When monoclinic AlB2N3 [Cm, monoclinic] (pressurized to 4 GPa) is calculated with rev-vdW-DF2 (remark: doubtful), the hole mass (harmonic mean over directions) is 1.081 m_e.
We ran PBEsol on tetragonal Bi2FeAlO6 [P4/mmm, tetragonal] and found that its volume is 11 Å³/atom.
We ran HSE06 on a sheet of HfSnS2Se2 (remark: doubtful: the step to a band edge, which was taken from another method's bands, may not hold here) and found that its theoretical band gap is 0.2 eV.
Experiment gives unstrained ZnS (phase not stated) a hole mass of 0.58 m_e (300 K, zincblende and wurtzite not distinguished). When 8H-ZnS ((10-10) plane strained biaxially by -0.5%) is calculated with RPBE+D3, the hole mass (harmonic mean over directions) is 0.422 m_e.